Compound & Symmetry & System & Method & Remark & Result \\
\hline
thermal ALD of Rh on Rh(111) from Rh(CH2CHCHCH2)Cp, then O2, then NH3 & - & doses: 10 Pa for 2 s then 100 Pa for 10 s then 100 Pa for 10 s, with 5 s purges & a mean-field microkinetic model on r2SCAN+rVV10//rev-vdW-DF2 (worse than guessing on published processes) & this model missed its lab check; the precursor already loosens a ligand as it lands; the model has no sink for the precursor's carbon, so any that stays limits growth; the slab's lower magnetic state isn't used; no growth of Rh, with solid C favoured; that may be false, as this functional puts deposition too far uphill; not yet steady & net per-cycle Rh growth at 100 °C 0.00 atoms/nm² \\
gaseous ZrBr2 & - & name: zirconium dibromide & r2SCAN-D4//ωB97X-D3(BJ) & not checked against measurements & AIE 7.10 eV; EA_vert 1.30 eV \\
(111) surface of silicon with one H atop every top-layer Si atom & - & etch step (*Si)3SiH + H2O(g) → (*Si)3Si(OH) + H2(g) (H2O replacing H), simulation cell with a 1.15 nm² cross-section parallel to the surface & transition-state theory on HSE06-D3(BJ)//r2SCAN+rVV10 & r2SCAN+rVV10 missed its lab check on barriers & lg(r/s⁻¹) per free surface site at 25 °C, starting from the gas at a pressure of 1 Torr -21.2; lg(r/s⁻¹) per free surface site at 250 °C, starting from the gas at a pressure of 1 Torr -11.0; lg(r/s⁻¹) per free surface site at 600 °C, starting from the gas at a pressure of 1 Torr -5.4; log10 of the first-order rate constant in s⁻¹ for reaction of the adsorbed reactant at 25 °C -14.8 \\
the gas-phase dissociation RuMe(CO)2 → RuMe(CO) + CO & - & - & r2SCAN-D4//ωB97X-D3(BJ) & not checked against measurements & bond dissociation energy at 0 K 1.94 eV \\
quartz (SiO$_2$) & P3$_2$21, #154 & Bi$_\text{Si}$, atoms exchanged with reservoirs of the pure elements & HSE06 & not checked against measurements & midgap formation energy 7.90 eV; thermodynamically stable charge state at E$_F$ = E$_{VBM}$ + E$_g$/2 -1 e; formation energy in the +1 charge state with the Fermi level at the valence band maximum 6.37 eV; formation energy in the 0 charge state with the Fermi level at the valence band maximum 8.61 eV; formation energy in the -1 charge state with the Fermi level at the valence band maximum 11.81 eV; formation energy in the -3 charge state with the Fermi level at the valence band maximum 26.99 eV \\
amorphous oxide with a metal composition of In:Ga:Zn = 2:1:1 & - & In atom (bonded to 5 O and 1 H; to 5 O without the defect; 1.96 Å from the defect) at interstitial H (charge -1; as H on metal; nearest metals Zn at 1.7 Å, In at 2.0 Å, Ga at 2.7 Å, In at 3.2 Å and In at 3.3 Å) & HSE06 on r2SCAN geometries & such values missed their lab check, which had only other elements; a learned potential made the glass; usually not the lowest form at this charge & ¹¹⁵In nuclear quadrupole coupling constant (C_Q) -98 MHz \\
peroxide state of self-trapped holes (charge +2) in amorphous In-Zn oxide with cation ratio In:Zn = 1:2 & - & on atoms within a few Å of an O site at the top of the valence band, originally bonded to Zn at 1.91 Å, Zn at 2.00 Å, In at 2.11 Å, Zn at 2.40 Å & HISS & a learned potential made the glass; not checked against measurements, and a related check on crystals missed; one site in one model & (+2/0) charge transition level below the CBM 1.72 eV; (+2/0) charge transition level above the VBM 1.17 eV \\
F–Si bond scission of SiF* to F* + Si* over the Si termination of tetragonal MoSi$_2$(112) & - & - & RPBE//rev-vdW-DF2 & not checked against measurements; the surface itself rearranges & ΔE$_{rxn}$ (species adsorbed separately) -0.65 eV \\
rhombohedral Ca$_3$Cu$_2$Al$_7$ & R$\bar{3}$m, #166 & r²SCAN geometry & HSE06 & - & (ρ₀λ)_a, constant mean free path 13.4 ×10⁻¹⁶ Ω m²; ρ₀λ product along c (constant mean free path approximation) 24.9 ×10⁻¹⁶ Ω m²; ρ·λ (constant-MFP model, with ρ taken as 3/Tr σ) 15.8 ×10⁻¹⁶ Ω m² \\
Ru & P63/mmc & Co on Ru's site at the I1 stacking fault on (0001) & RPBE on r2SCAN geometries & not checked against measurements; the reference site may not be converged; this method finds another magnetic state & E$_{seg}$ at the site nearest the fault plane, negative for binding -0.052 eV \\
gas-phase reaction Pt(CH3)2(CO)2 → Pt(CH3)2(CO) + CO & - & - & a collision-limit estimate on ωB97M(2)//PBE0-D3(BJ) with Lindemann falloff & not checked against measurements & log k upper limit (base 10, k in s⁻¹) at 300 °C and 100 Pa N$_2$ 3.7 \\
Zr3P & P42/n & - & rev-vdW-DF2 & not checked against measurements & free energy of formation from the elements (solid Zr + black phosphorus) at 200 °C, harmonic approximation -0.880 eV atom⁻¹; free energy of formation from the elements (solid Zr + black phosphorus) at 300 °C, harmonic approximation -0.875 eV atom⁻¹; free energy of formation from the elements (solid Zr + black phosphorus) at 400 °C, harmonic approximation -0.869 eV atom⁻¹ \\
zinc blende BN & - & Fe$_\text{i}$, q = +2, defect density 1×10²⁰ cm⁻³, RTA at 300 K, without phonon-carrier scattering & r2SCAN + T-matrix and Boltzmann transport & this method missed its lab check on dopants that give free carriers; the defect's scattering is probably a little low; rough, as a distortion around the defect is nearly unstable & upper cutoff frequency for 50% of the cumulative phonon thermal conductivity 10 THz; phonon mean free path at 50% cumulative thermal conductivity 50 nm \\
amorphous InGaZnO$_4$ cooled from the melt at 3 K/ps & - & O atom (neighbours Ga at 1.87 Å (which has 4 O), Zn at 2.13 Å (4 O), In at 2.27 Å (5 O), In at 2.53 Å (4 O); 1.94 Å from the defect) at an O vacancy (charge +1; the missing O was bonded to 2 In and 1 Zn; nearest metals In at 2.0 Å, In at 2.1 Å, Zn at 2.1 Å, Ga at 2.9 Å and Zn at 3.4 Å) & LAK on r2SCAN geometries & a learned potential made the glass; this form is never the stable one in HSE06 & s-orbital spin population in the atom's PAW sphere 0.008 electrons; p-orbital spin population in the atom's PAW sphere 0.035 electrons \\
polar orthorhombic Hf$_{0.5}$Zr$_{0.5}$O$_2$ (S.G. 29, Pca21), 3.12% O site vacancies, uncompensated & - & single-domain (001) epitaxial film at +2% in-plane biaxial strain, single Hf$_{16}$Zr$_{16}$O$_{62}$ SQS, 1 ∥ long axis, 3 ∥ polarization defined relative to the fluorite phase & r2SCAN+rVV10 & - & clamped-ion contribution to the piezoelectric constant e33 0.60 C/m2; internal-strain term of e33 -3.05 C/m2; elastic constant C33 without internal-strain relaxation 401 GPa \\
the reaction (CH3)3CNH2* → (CH3)3CNH* + H* on Mo(110) & - & - & optB88-vdW//rev-vdW-DF2 & the same calculation in rev-vdW-DF2 missed its lab check & forward barrier E$_a$,fwd, referenced to the adsorbed reactant 0.75 eV; transition-state energy relative to the gas-phase reactant -0.65 eV \\
β-ZrF4(100) & - & ligand transfer F* + AlH(CH3)2 → H* + AlF(CH3)2, which hands H to a top Zr atom (originally bonded to 6 F), 1.54 nm² cell & r2SCAN+rVV10 & not checked against measurements & adsorption energy before reaction (negative if bound) -1.84 eV; net reaction energy including product desorption, relative to the separated reactants 0.51 eV; E(adsorbed products) − E(separated reactants) -1.57 eV; desorption energy (E$_{des}$) of the gas-phase product 2.09 eV \\
isolated ZnO(11$\bar{2}$0) slab of 10 cation planes built from the P6_3mc wurtzite phase & - & NH substituted for O on both faces, 1 per face per 29 Å² cell & one-shot HSE06 on r2SCAN+rVV10 orbitals and geometries & not checked against measurements; sensitive to the arrangement of H; the k-mesh can miss a band edge & mean electron affinity χ of the two faces, referenced to the bulk conduction band minimum 3.89 eV \\
an O vacancy in amorphous In-Ga-Zn oxide (In:Ga:Zn = 1:2:1) & - & - & r2SCAN & a learned potential made the glass; probably too shallow; leaves out levels buried in the valence band & site-to-site standard deviation of the filled Kohn-Sham defect level, q = 0 0.26 eV \\
tetragonal CaNi$_2$Ge$_2$ & I4/mmm, #139 & (100)-oriented single crystal, current in the (100) plane at 90° to [010], completely diffuse boundary scattering at the surfaces & r2SCAN + a Boltzmann size-effect model & not checked against measurements; its bulk resistivity comes from a calculation that missed its lab check & ρ$_{film}$ (5 nm, 295 K) 24.1 uOhm cm; ρ$_{film}$ (10 nm, 295 K) 20.3 uOhm cm; ρ$_{film}$ (20 nm, 295 K) 18.2 uOhm cm \\
gas-phase ion-pair formation e⁻ + Ni(CO)3(PMe3) → Ni(CO)3⁻ + PMe3⁺ + e⁻ & - & - & r2SCAN-D4//ωB97X-D3(BJ) & not checked against measurements; the double hybrid and the other functionals disagree & thermochemical threshold E$_{th}$(0 K) 7.69 eV \\
hexagonal LaPt$_2$B & P6$_2$22, #180 & r²SCAN geometry & PBEsol + Boltzmann transport with a constant mean free path & the same calculation in r2SCAN missed its lab check & 295 K Hall concentration (unsigned, from the mean Hall coefficient) 0.975 ×10²² cm⁻³; Hall mobility at 295 K normalized to a 1 nm mean free path 2.19 cm² V⁻¹ s⁻¹ \\
V_O near the a-Al$_2$O$_3$/bixbyite-In$_2$O$_3$(001) interface & - & 5.2 Å from interface 1 in a-Al$_2$O$_3$, coordinated by 3 Al & HSE06 & one site in one model; one charge is only metastable; the defect moves or rebonds away from this site; not converged with the cell's size; this method missed its lab check & +1/0 transition level above the VBM of bixbyite In$_2$O$_3$ 4.15 eV; transition level below conduction band of bixbyite In2O3 (+1/0) -1.55 eV; Fermi level above the amorphous Al$_2$O$_3$ VBM at which charge states +1 and 0 have equal formation energy 4.11 eV; E$_{CBM}$(a-Al$_2$O$_3$) − ε(+1/0) 1.33 eV \\
a shorted capacitor of wurtzite AlN (0001) between SrO-ended SrVO3(001) electrodes & - & 8 cation planes thick, cubic perovskite SrVO3 strained to fit the film, single domain & LDA on r2SCAN+rVV10 geometries & not checked against measurements; an electrode reconstructed; an interface reacted; sensitive to spin; a band edge is near the Fermi level in r2SCAN+rVV10, so carriers may spill into the film & E$_z$ in the film (+z along the out-of-plane polarization) -23.7 MV/cm \\